Computed values

With r2SCAN, we obtain for vacancy-compensated Mg-doped Pca2₁ HfO2, Mg on 6.25% of cation sites and vacancies on 3.12% of O sites ((111) film, biaxial strain ε = -2%, one Hf30Mg2O62 quasirandom cell, lowest-lying unconstrained +P to −P path found, 32 f.u.) (remark: not checked against measurements) a ferroelectric switching barrier of 18.9 meV per formula unit.
With r²SCAN+rVV10, we obtain for polar orthorhombic (Pca21) ZrO2 with Sc on 6.25% of the cation sites and Mo on 3.12% of the cation sites (stress-free, one quasi-random Zr29Sc2MoO64 cell, uniform polarization reversal with the polar and spacer layers swapping roles) (remark: not checked against measurements; the band's highest image may be no saddle; another path to the same state is lower) a ferroelectric switching barrier of 92.2 meV per formula unit.
Calculations on vacancy-compensated Nd-doped Pca2₁ ZrO2, Nd on 6.25% of cation sites and vacancies on 1.56% of O sites ((001) thin film, in-plane biaxial strain 0%, one Zr30Nd2O63 quasirandom supercell, homogeneous ferroelectric switching along the Pbcm path in which O²⁻ penetrates the cation planes) with LDA (remark: not checked against measurements) yield a ferroelectric switching barrier of 128.5 meV per formula unit, a relative energy of the reversed state (initial state = 0, dopants not redistributed) of 3.4 meV per formula unit and a half of the polarisation reversal 2P_s along the c-axis of 66.1 μC/cm².
With r2SCAN, we obtain for vacancy-compensated Gd-doped Pca2₁ HfO2, Gd on 6.25% of cation sites and vacancies on 1.56% of O sites (biaxially strained (-1%) (111) film, single Hf30Gd2O63 SQS, coherent polarization reversal through the tetragonal structure) (remark: not checked against measurements) a ferroelectric switching barrier of 70.7 meV per formula unit, a relative energy of the reversed state (initial state = 0, dopants not redistributed) of 25.8 meV per formula unit and a half of the polarisation reversal 2P_s along the c-axis of 49.1 μC/cm².
Calculations on polar orthorhombic (Pca21) HfO2 with Pr on 12.5% of the cation sites and compensating vacancies on 3.12% of the O sites (stress-free, one quasi-random Hf28Pr4O62 cell, uniform polarization reversal with oxygen crossing the cation planes, through Pbcm) with r²SCAN+rVV10 (remark: not checked against measurements; the polar phase is strongly distorted; includes an atom's hop to another site) yield a ferroelectric switching barrier of 186.4 meV per formula unit, a relative energy of the reversed state (initial state = 0, dopants not redistributed) of 25.0 meV per formula unit and a half of the polarisation reversal 2P_s along the c-axis of 74.6 μC/cm².
Calculations on Ce-doped polar orthorhombic Hf0.5Zr0.5O2 (Pca2₁) with Ce on 12.5% of cation sites ((001) film, biaxial strain ε = +2%, one Hf14Zr14Ce4O64 quasirandom cell, lowest-lying unconstrained +P to −P path found, 32 f.u.) with HSE06 on r²SCAN+rVV10 geometries (remark: not checked against measurements; the path passes a structure below both polar states) yield a ferroelectric switching barrier of 4.0 meV per formula unit.
Calculations on wurtzite Al0.75Sc0.25N with 2.08% of the anions replaced by P (fully relaxed, one Al36Sc12PN47 SQS, lowest unconstrained polarization switching pathway found for 48 f.u.) with HSE06 on r²SCAN+rVV10 geometries (remark: not checked against measurements) yield a ferroelectric switching barrier of 64.5 meV per formula unit.
Calculations on the polar orthorhombic Pca21 phase of HfO2 with sulfur on 6.25% of the anion sites (zero stress, Hf32O60S4 supercell, homogeneous polarization switching via the tetragonal phase) with r²SCAN+rVV10 (remark: not checked against measurements; the tetragonal structure is distorted) yield a ferroelectric switching barrier of 121.8 meV per formula unit, a relative energy of the reversed state (initial state = 0, dopants not redistributed) of 0.0 meV per formula unit and a half of the polarisation reversal 2P_s along the c-axis of 64.0 μC/cm².
With LDA, we obtain for Ti-doped polar orthorhombic HfO2 (Pca2₁) with Ti on 12.5% of cation sites ((001) film, biaxial strain ε = 0%, one Hf28Ti4O64 quasirandom cell, lowest-lying unconstrained +P to −P path found, 32 f.u.) (remark: not checked against measurements; the path passes a structure below both polar states) a ferroelectric switching barrier of 29.6 meV per formula unit.
With PBEsol, we obtain for vacancy-compensated Ba-doped Pca2₁ Hf0.5Zr0.5O2, Ba on 6.25% of cation sites and vacancies on 3.12% of O sites ((001) thin film, in-plane biaxial strain -2%, one Hf15Zr15Ba2O62 quasirandom supercell, homogeneous ferroelectric switching along the Pbcm path in which O²⁻ penetrates the cation planes) (remark: not checked against measurements) a ferroelectric switching barrier of 114.6 meV per formula unit, a relative energy of the reversed state (initial state = 0, dopants not redistributed) of -0.4 meV per formula unit and a half of the polarisation reversal 2P_s along the c-axis of 58.6 μC/cm².
Calculations on vacancy-compensated Ba-doped Pca2₁ ZrO2, Ba on 6.25% of cation sites and vacancies on 3.12% of O sites ((111) thin film, in-plane biaxial strain 0%, one Zr30Ba2O62 quasirandom supercell, homogeneous ferroelectric switching along the Pbcm path in which O²⁻ penetrates the cation planes) with r²SCAN+rVV10 (remark: not checked against measurements) yield a ferroelectric switching barrier of 112.7 meV per formula unit, a relative energy of the reversed state (initial state = 0, dopants not redistributed) of 0.1 meV per formula unit, a half of the polarisation reversal 2P_s along the c-axis of 59.7 μC/cm² and a P_s along the film normal of 34.6 μC/cm².
Calculations on vacancy-compensated Lu-doped Pca2₁ ZrO2, Lu on 6.25% of cation sites and vacancies on 1.56% of O sites (ε = 0% (biaxial), (111) film, Zr30Lu2O63 SQS supercell, uniform P reversal, spacer and polar layers trading places) with r2SCAN (remark: not checked against measurements) yield a ferroelectric switching barrier of 33.5 meV per formula unit, a relative energy of the reversed state (initial state = 0, dopants not redistributed) of 13.1 meV per formula unit and a half of the polarisation reversal 2P_s along the c-axis of 46.7 μC/cm².
With PBEsol, we obtain for vacancy-compensated Er-doped Pca2₁ ZrO2, Er on 6.25% of cation sites and vacancies on 1.56% of O sites (ε = 0% (biaxial), (111) film, Zr30Er2O63 SQS supercell, uniform P reversal, spacer and polar layers trading places) (remark: not checked against measurements) a ferroelectric switching barrier of 32.8 meV per formula unit, a relative energy of the reversed state (initial state = 0, dopants not redistributed) of 15.3 meV per formula unit and a half of the polarisation reversal 2P_s along the c-axis of 48.6 μC/cm².
Calculations on wurtzite GaN alloyed with Ca and Hf at 16.7% and 16.7% of the cation sites, respectively ((0001) film, biaxial strain ε = 0%, one Ga32Ca8Hf8N48 quasirandom cell, lowest-lying unconstrained +P to −P path found, 48 f.u.) with r²SCAN+rVV10 (remark: not checked against measurements) yield a ferroelectric switching barrier of 81.1 meV per formula unit.
Calculations on the polar o-phase of Hf0.5Zr0.5O2 (Pca2₁) ((011) film, biaxial strain ε = 0%, one Hf16Zr16O64 quasirandom cell, lowest-lying unconstrained +P to −P path found, 32 f.u.) with PBEsol (remark: not checked against measurements) yield a ferroelectric switching barrier of 56.0 meV per formula unit.
Calculations on polar orthorhombic (Pca21) Hf0.75Zr0.25O2 with Mg on 3.12% of the cation sites and compensating vacancies on 1.56% of the O sites (stress-free, one quasi-random Hf23Zr8MgO63 cell, uniform polarization reversal through the tetragonal structure) with LDA (remark: not checked against measurements) yield a ferroelectric switching barrier of 50.4 meV per formula unit, a relative energy of the reversed state (initial state = 0, dopants not redistributed) of 8.6 meV per formula unit and a half of the polarisation reversal 2P_s along the c-axis of 52.7 μC/cm².
Calculations on wurtzite Al0.67Sc0.33N alloyed with Zn and Si at 8.33% and 8.33% of the cation sites, respectively (stress-free, single Al24Sc16Si4Zn4N48 special quasirandom structure, collective polarization reversal through the hexagonal-BN-like intermediate) with r²SCAN+rVV10 (remark: not checked against measurements) yield a ferroelectric switching barrier of 116.0 meV per formula unit, a relative energy of the reversed state (initial state = 0, dopants not redistributed) of 3.8 meV per formula unit and a half of the polarisation reversal 2P_s along the c-axis of 112.7 μC/cm².
Calculations on vacancy-compensated Y-doped Pca2₁ HfO2, Y on 6.25% of cation sites and vacancies on 1.56% of O sites ((111) thin film, in-plane biaxial strain -3%, one Hf30Y2O63 quasirandom supercell, homogeneous ferroelectric switching along the Pbcm path in which O²⁻ penetrates the cation planes) with HSE06 on r²SCAN+rVV10 geometries (remark: not checked against measurements) yield a ferroelectric switching barrier of 167.7 meV per formula unit.
Calculations on polar orthorhombic (Pca21) ZrO2 with Ba on 6.25% of the cation sites and W on 6.25% of the cation sites (fully relaxed, one Zr28Ba2W2O64 SQS, lowest unconstrained polarization switching pathway found for 32 f.u.) with r²SCAN+rVV10 (remark: not checked against measurements; its saddle is one of uniform reversal) yield a ferroelectric switching barrier of 1.1 meV per formula unit.
Calculations on wurtzite GaN with As on 2.08% of the anion sites (stress-free, Ga48N47As cell, lowest unconstrained path found for polarization reversal in 48 formula units) with LDA (remark: not checked against measurements) yield a ferroelectric switching barrier of 116.7 meV per formula unit.
With r2SCAN, we obtain for wurtzite AlN with Ca on 16.7% of the cation sites and Zr on 16.7% of the cation sites ((0001) film at 0% biaxial strain, one quasi-random Al32Ca8Zr8N48 cell, uniform polarization reversal through the layered hexagonal structure) (remark: not checked against measurements) a ferroelectric switching barrier of 314.6 meV per formula unit, a relative energy of the reversed state (initial state = 0, dopants not redistributed) of -15.2 meV per formula unit and a half of the polarisation reversal 2P_s along the c-axis of 111.2 μC/cm².
Calculations on w-GaN:In with In at 8.33% of cation sites (biaxially strained (+2%) (0001) film, single Ga44In4N48 SQS, coherent polarization reversal through the layered hexagonal phase) with r2SCAN (remark: not checked against measurements) yield a ferroelectric switching barrier of 469.8 meV per formula unit, a relative energy of the reversed state (initial state = 0, dopants not redistributed) of 0.0 meV per formula unit and a half of the polarisation reversal 2P_s along the c-axis of 123.5 μC/cm².
Calculations on vacancy-compensated Lu-doped Pca2₁ Hf0.5Zr0.5O2, Lu on 6.25% of cation sites and vacancies on 1.56% of O sites ((001) film, biaxial strain ε = 0%, one Hf15Zr15Lu2O63 quasirandom cell, lowest-lying unconstrained +P to −P path found, 32 f.u.) with LDA (remark: not checked against measurements; the path passes a structure below both polar states) yield a ferroelectric switching barrier of 33.5 meV per formula unit.
With PBEsol, we obtain for wurtzite AlN alloyed with Zn and Si at 16.7% and 16.7% of the cation sites, respectively ((0001) film, biaxial strain ε = -2%, one Al32Zn8Si8N48 quasirandom cell, lowest-lying unconstrained +P to −P path found, 48 f.u.) (remark: not checked against measurements) a ferroelectric switching barrier of 94.8 meV per formula unit.
With HSE06 on r²SCAN+rVV10 geometries, we obtain for wurtzite AlN alloyed with Ca and Ti at 8.33% and 8.33% of the cation sites, respectively (biaxially strained (0%) (0001) film, single Al40Ca4Ti4N48 SQS, coherent polarization reversal through the layered hexagonal phase) (remark: not checked against measurements) a ferroelectric switching barrier of 364.1 meV per formula unit.
Calculations on polar orthorhombic (Pca21) Hf0.5Zr0.5O2 with N on 3.12% of the anion sites and compensating vacancies on 1.56% of the O sites ((111) film at +2% biaxial strain, one quasi-random Hf16Zr16O61N2 cell, uniform polarization reversal with oxygen crossing the cation planes, through Pbcm) with r²SCAN+rVV10 (remark: not checked against measurements) yield a ferroelectric switching barrier of 177.1 meV per formula unit, a relative energy of the reversed state (initial state = 0, dopants not redistributed) of 11.8 meV per formula unit, a half of the polarisation reversal 2P_s along the c-axis of 70.6 μC/cm² and a P_s along the film normal of 40.2 μC/cm².
Calculations on vacancy-compensated La-doped Pca2₁ HfO2, La on 6.25% of cation sites and vacancies on 1.56% of O sites ((001) film, biaxial strain ε = +3%, one Hf30La2O63 quasirandom cell, lowest-lying unconstrained +P to −P path found, 32 f.u.) with HSE06 on r²SCAN+rVV10 geometries (remark: not checked against measurements) yield a ferroelectric switching barrier of 44.4 meV per formula unit.
With HSE06 on r²SCAN+rVV10 geometries, we obtain for polar orthorhombic (Pca21) ZrO2 with Zn on 6.25% of the cation sites and Mo on 6.25% of the cation sites (stress-free, one quasi-random Zr28Zn2Mo2O64 cell, uniform polarization reversal with oxygen crossing the cation planes, through Pbcm) (remark: not checked against measurements) a ferroelectric switching barrier of 139.0 meV per formula unit.
Calculations on polar orthorhombic (Pca21) Hf0.5Zr0.5O2 with Y on 6.25% of the cation sites and Ta on 6.25% of the cation sites ((001) thin film, in-plane biaxial strain -2%, one Hf14Zr14Y2Ta2O64 quasirandom supercell, homogeneous ferroelectric switching along the Pbcm path in which O²⁻ penetrates the cation planes) with r2SCAN (remark: not checked against measurements) yield a ferroelectric switching barrier of 138.2 meV per formula unit, a relative energy of the reversed state (initial state = 0, dopants not redistributed) of -0.1 meV per formula unit and a half of the polarisation reversal 2P_s along the c-axis of 67.1 μC/cm².
With r²SCAN+rVV10, we obtain for wurtzite Al0.75Sc0.25N with C on 4.17% of the anion sites and O on 4.17% of the anion sites (stress-free, one quasi-random Al36Sc12C2N44O2 cell, uniform polarization reversal through the layered hexagonal structure) (remark: not checked against measurements) a ferroelectric switching barrier of 114.1 meV per formula unit, a relative energy of the reversed state (initial state = 0, dopants not redistributed) of 4.0 meV per formula unit and a half of the polarisation reversal 2P_s along the c-axis of 109.8 μC/cm².
With r2SCAN, we obtain for polar orthorhombic (Pca21) Hf0.5Zr0.5O2 with Ge on 3.12% of the cation sites and Ce on 3.12% of the cation sites (zero stress, one Hf15Zr15GeCeO64 SQS supercell, coherent switching, oxygen moving across the cation planes, Pbcm pathway) (remark: not checked against measurements) a ferroelectric switching barrier of 163.7 meV per formula unit, a relative energy of the reversed state (initial state = 0, dopants not redistributed) of 1.5 meV per formula unit and a half of the polarisation reversal 2P_s along the c-axis of 73.5 μC/cm².
With HSE06 on r²SCAN+rVV10 geometries, we obtain for wurtzite GaN alloyed with Mg and Si at 16.7% and 16.7% of the cation sites, respectively (biaxially strained (-2%) (0001) film, single Ga32Mg8Si8N48 SQS, coherent polarization reversal through the layered hexagonal phase) (remark: not checked against measurements) a ferroelectric switching barrier of 616.3 meV per formula unit.